{"formula": "ordered K₀.₅Na₀.₅Br", "sg": "P3̄m1", "xc": "r2SCAN meta-GGA", "cell volume per atom [Å^3/atom]": 31}
{"formula": "dinickel germanide", "sg": "P6₃/mmc", "xc": "DFT (PBEsol)", "cell volume per atom [Å^3/atom]": 11}
{"formula": "Sn2GeSi", "sg": "P-4m2", "case": "at 6 GPa", "xc": "GFN1-xTB (tight binding)", "cell volume per atom [Å^3/atom]": 26}
{"formula": "Na₈Ti₃SnO₁₂", "sg": "C2", "case": "pressure: 8 GPa", "xc": "PET-MAD-S 1.6+D3(BJ) (machine-learned potential)", "cell volume per atom [Å^3/atom]": 10}